We ran transition-state theory on optB88-vdW//r2SCAN+rVV10 on tricarbonyl(2,3-dimethylbutadiene)ruthenium adsorbed on a full inhibitor layer of trimethoxy(propyl)silane (bound by Si(nPr)(OMe)3 + H* → SiC5H13O2* + CH4O; 2.8 per nm²), less one molecule per cell, on a-SiO2 (4.1 OH/nm²) (simulation cell cross-section 1.45 nm²) (remark: not checked against measurements; one patch of a glass that a learned potential made; the slab has a lower form; with estimated vibrations) and found that its Arrhenius activation energy of molecular desorption at 250 °C is 1.07 eV, its log10(k_des/s⁻¹) for molecular desorption at 150 °C is 5.7, its log10(k_des/s⁻¹) for molecular desorption at 250 °C is 8.1 and its log10(k_des/s⁻¹) for molecular desorption at 350 °C is 9.8.